Computed values

Mg₂ZnO₃ (P4/nmm)
functional: MS1
remark: doubtful: it includes the strain energy of another functional's geometry
energy of formation: -2.33 eV/atom

Cu₄Cd₂HfSnS₈ (Amm2)
functional: hybrid DFT (HSE06)
energy of formation: -0.71 eV/atom

NbCuTe₂ (P2₁/m)
functional: DFT (PBEsol)
energy of formation: -0.34 eV/atom

MgCdHg₂Se₄ (P-1)
functional: PET-OMat-S (machine-learned potential)
remark: doubtful: it relaxed to a cell whose proportions differ from the given one's by over 8%
energy of formation: -0.52 eV/atom